Simulation summary

trigonal MgCdHgS3 (space group P3m1, no. 156); rVV10; calculated maximum bandgap in the neighbourhood of the Fermi energy: 0.619 eV; calculated HOMO-LUMO gap: 0.619 eV
modderite (CoAs), (010) face, film 5.1 angstroms in thickness; PBEsol; DOS near EF (about ±0.4 eV): 0.930 states/eV per atom
(010) orthorhombic PtNiSi2 surface (space group Pmc21, no. 26), film 11.7 angstroms in thickness; PBEsol; electron work function: 4.8 eV
Mg2CdZn3O6 (space group P31m); PBE; volume: 13 Å³ per atom
Bi2Te3 (space group R-3m), sheet, 2 layers; LDA; VBM depth below vacuum: 5.2 eV; vs measured: Bi2Te3 (R-3m): ionisation energy = 5.3 eV (photoemission threshold)
(110) orthorhombic Si3C surface (space group Imm2, no. 44), film 9.7 angstroms in thickness; Tersoff (force field); surface energy per unit area: 2.2 J/m2
Na3HF2 (space group C2/m), (001) surface, 12.7 Å film; HSE06@PBE; VBM depth below vacuum: 5.5 eV
WGe2SiO8 (space group Cmm2), neutral O vacancy (site 2 of 4), 24-atom cell; PBE; DOS near EF (about ±0.4 eV): 0.178 states/eV per atom
3R-MoS2 (space group R3m), sheet, 3 layers; PET-MAD-S 1.6+D3(BJ) (machine-learned potential); cleavage energy Ecl: 0.5 J/m2
hexagonal GaTe (space group P63/mmc); LDA; DOS near EF (about ±0.2 eV): 0.018 states/eV per atom
Sb4Se3Te3 (space group C2/m); PBE; shortest interatomic contact: 2.782 Å
B-type Sc2O3 (space group C2/m, no. 12), F incorporated on the O sublattice (FO) (site 2 of 5), 1 of 18 replaced; SevenNet-0 (machine-learned potential); energy of substitution: -0.1 eV
zinc-blende GaAs (space group F-43m), Sb substituting for As, 1 in 16; HSE06@PBE; calculated maximum bandgap in the neighbourhood of the Fermi energy: 1.016 eV; calculated HOMO-LUMO gap: 1.016 eV; vs measured: undoped GaAs (zincblende, F-43m): band gap = 1.4 eV
(0001) α-quartz SiO2 surface (space group P3221, no. 154), film 11.0 angstroms in thickness; PBE; surface energy per unit area: 2.2 J/m2; vs measured: SiO2 (quartz, P3121): mean surface energy = 0.78 J/m² (powder)
(100) orthorhombic Zn2SeTe surface (space group Pmn21, no. 31), film 4.1 angstroms in thickness; PBEsol; surface energy per unit area: 0.3 J/m2
tetragonal ZrNbO4 (space group P-4m2, no. 115), In incorporated on the Zr sublattice (InZr), 1 of 4 replaced; PBEsol; energy of substitution: 4.3 eV
tetragonal Ba2TiPbO6 (space group P4mm, no. 99); revPBE (remark: doubtful: it includes the strain energy of another functional's geometry); formation energy: -2.2 eV per atom
rhombohedral Cd2SeTe (space group R3m, no. 160), As incorporated on the Se sublattice (AsSe), 1 of 7 replaced; PET-OMat-S (machine-learned potential); energy of substitution: 1.5 eV
Hf4TeSe6S (space group P3m1); MACE-MPA-0+D3(BJ) (machine-learned potential); bulk modulus B: 27 GPa
trigonal InGa2As3 (space group P3m1, no. 156), neutral vacancy on the Ga sublattice (VGa) (site 1 of 4), 36-atom simulation cell, with respect to the elemental phases; PBE+D3 (remark: doubtful: it includes the strain energy of another functional's geometry); formation enthalpy: 3.2 eV
(100) orthorhombic TaNb3N4 surface (space group Imm2, no. 44), film 4.4 angstroms in thickness; PBEsol; DOS near EF (about ±0.2 eV): 0.831 states/eV per atom
(001) orthorhombic PtSn4 surface (space group Ccce, no. 68), film 6.4 angstroms in thickness; PBE (remark: doubtful); DOS near EF (about ±0.2 eV): 0.485 states/eV per atom
MgZn3O4 (space group I-42m), Ni substituting for Zn (site 1 of 2), 1 in 12; vdW-DF (remark: doubtful: it includes the strain energy of another functional's geometry); energy of substitution: 2.5 eV
(010) orthorhombic SnGeN2 surface (space group Ima2, no. 46), film 3.8 angstroms in thickness; r²SCAN; VBM depth below vacuum: 5.1 eV
GaInAsBi (space group R3m), (11-20) surface, 4.5 Å film; PBE; VBM depth below vacuum: 4.7 eV
Ti2SiTe6 (space group C2/m), (010) surface, 3.6 Å film; PBE; surface energy per unit area: 0.2 J/m2
cubic Al4As3P (space group P-43m, no. 215); revPBE+D3(BJ); volume: 22 Å³ per atom
(100) orthorhombic InGaAl3As5 surface (space group Imm2, no. 44), film 4.1 angstroms in thickness; PET-OMAD-S (machine-learned potential); surface energy per unit area: 0.6 J/m2
(11-20) rhombohedral In2PSb surface (space group R-3m, no. 166), film 6.0 angstroms in thickness; r²SCAN; DOS near EF (about ±0.2 eV): 0.663 states/eV per atom
Mn2CoZnF8 (space group P2/m); SevenNet-0 (machine-learned potential); volume: 13 Å³ per atom
trigonal AlB2P3 (space group P3m1, no. 156), Si incorporated on the Al sublattice (SiAl), 1 of 4 replaced; PET-OMat-S (machine-learned potential); energy of substitution: 0.4 eV
trigonal NaLi5 (space group P-3m1, no. 164); PET-MAD-S 1.6 (machine-learned potential); mixing enthalpy (reference states: Li and Na, both in space group Im-3m): 28.29 meV per atom